Calculated properties

Within r2SCAN meta-GGA, a-Sc0.7Zr0.3O1.2N0.3/GaN (remark: a learned potential made the glass) is found to have a dielectric film density of 4.226 g/cm3 and a high-frequency dielectric constant of the insulator of 4.922.

Within r2SCAN meta-GGA, a-Si0.8Ti0.2O2/GaN (remark: a learned potential made the glass) is found to have a dielectric film density of 2.360 g/cm3 and a high-frequency dielectric constant of the insulator of 2.444.

a-Si0.9Mg0.1O1.9/InSb was studied in r2SCAN meta-GGA (remark: a learned potential made the glass; this method failed its lab check), where its dielectric film density equals 2.335 g/cm3 and its high-frequency dielectric constant of the insulator equals 2.215.

a-SnO2/Ge was studied in r2SCAN meta-GGA (remark: a learned potential made the glass; this method failed its lab check), where its dielectric film density equals 6.070 g/cm3 and its high-frequency dielectric constant of the insulator equals 4.115.

Within r2SCAN meta-GGA, a-Ta0.8Zr0.2O2.4/GaN (remark: a learned potential made the glass) is found to have a dielectric film density of 6.543 g/cm3 and a high-frequency dielectric constant of the insulator of 3.998.

Within r2SCAN meta-GGA, a-Ta0.8Sr0.2O2.2/GaN (remark: a learned potential made the glass) is found to have a dielectric film density of 6.526 g/cm3 and a high-frequency dielectric constant of the insulator of 3.639.

a-ZrO2/InP was studied in r2SCAN meta-GGA (remark: a learned potential made the glass; this method failed its lab check), where its dielectric film density equals 5.262 g/cm3 and its high-frequency dielectric constant of the insulator equals 4.525.

Within r2SCAN meta-GGA, a-Ti0.6P0.4O2.2/4H-SiC (remark: a learned potential made the glass) is found to have a dielectric film density of 2.464 g/cm3 and a high-frequency dielectric constant of the insulator of 3.133.

Within r2SCAN meta-GGA, a-In0.8Y0.2O1.5/GaN (remark: a learned potential made the glass) is found to have a dielectric film density of 6.318 g/cm3 and a high-frequency dielectric constant of the insulator of 4.242.

a-Al0.5Hf0.5O1.5N0.17/Si was studied in r2SCAN meta-GGA (remark: a learned potential made the glass; this method failed its lab check), where its dielectric film density equals 6.534 g/cm3 and its high-frequency dielectric constant of the insulator equals 3.666.

Within r2SCAN meta-GGA, a-Mg0.8Si0.2O1.03N0.11/4H-SiC (remark: a learned potential made the glass) is found to have a dielectric film density of 2.801 g/cm3 and a high-frequency dielectric constant of the insulator of 2.802.

amorphous B0.5Si0.5O0.7N0.7 on GaN was studied in r2SCAN meta-GGA (remark: a learned potential made the glass), where its dielectric film density equals 2.178 g/cm3 and its high-frequency dielectric constant of the insulator equals 2.746.